{"formula": "α-cristobalite SiO2(101) slab with 4.9 single Si–OH groups per square nanometer of surface", "case": "reaction O-H* + SiH3Cl → O-SiH3* + HCl (first ligand exchange), slab area 1.63 nm² per cell", "xc": "r2SCAN+rVV10", "remark": "not checked against measurements", "binding energy of the reactant to the surface (negative if bound) [eV]": -0.38, "final-state energy with the by-product desorbed, referenced to the isolated reactants [eV]": -0.02, "ΔE from infinitely separated reactants to infinitely separated products for the best of the sites tested [eV]": -0.14, "ΔE (separated reactants → adsorbed products, before desorption) [eV]": -0.34, "E_des of the gas-phase product [eV]": 0.32}